* half-Heusler TiRhSb, (110)-oriented surface, 6.4 Å thin film: DFT (LDA) (remark: doubtful: it includes the strain energy of another functional's geometry) γ_surf 1.91 J/m2
* TaCu2 (P6/mmm), (11-20)-oriented surface, 4.2 Å thin film: DFT-HSE06 (remark: doubtful: it includes the strain energy of another functional's geometry) γ_surf 2.06 J/m2
* CdHgZnSe3 (Cm), (010)-oriented surface, 10.5 Å thin film: r2SCAN+SOC (remark: doubtful: it includes the strain energy of another functional's geometry) γ_surf 0.30 J/m2
* VCr7 (I4/mmm), (100) surface, 6.0 Å film: DFT-PBEsol γ_surf 3.63 J/m2
* SrLaZn2Si2 (P-3m1), (11-20)-oriented surface, 6.3 Å thin film: DFT-PBEsol γ_surf 1.27 J/m2
* SrIrZn2 (P6_3/mmc), (10-10)-oriented surface, 7.4 Å thin film: DFT-HSE06 (remark: doubtful: it includes the strain energy of another functional's geometry) γ_surf 0.94 J/m2
* Mn3Pd7 (C2/m), (100)-oriented surface, 13.6 Å thin film: DFT-HSE06 (remark: not the ground state; doubtful: it includes the strain energy of another functional's geometry) γ_surf 1.48 J/m2
* Ta3WMo8 (Immm), (001)-oriented surface, 4.8 Å thin film: SCAN+rVV10 (remark: doubtful: it includes the strain energy of another functional's geometry) γ_surf 4.02 J/m2
* TaNbMoMn (P4mm), (110)-oriented surface, 8.8 Å thin film: DFT-PBEsol γ_surf 2.86 J/m2
* PdNi3 (C2/m), (010)-oriented surface, 3.9 Å thin film: DFT-PBEsol γ_surf 2.36 J/m2
* CuTa2O6 (P-1), (100) surface, 14.6 Å film: r2SCAN+rVV10 (remark: not the ground state; doubtful: it includes the strain energy of another functional's geometry) γ_surf 1.11 J/m2
* DyMn2Ge2 (I4/mmm), (100)-oriented surface, 7.8 Å thin film: PET-OMat-S (machine-learned potential) γ_surf 1.60 J/m2
* Ni3GeSi (P-6m2), (11-20)-oriented surface, 9.5 Å thin film: r2SCAN+rVV10 γ_surf 1.98 J/m2
* SrTiF6 (R-3m), (11-20)-oriented surface, 14.3 Å thin film: r2SCAN+SOC (remark: doubtful: it includes the strain energy of another functional's geometry) γ_surf 0.21 J/m2
* Si4CGe3 (I-42m), (100)-oriented surface, 5.2 Å thin film: DFT-HSE06 (remark: doubtful: it includes the strain energy of another functional's geometry) γ_surf 1.35 J/m2
* PtAuAg2 (C2/m), (010)-oriented surface, 4.2 Å thin film: DFT-PBEsol γ_surf 1.52 J/m2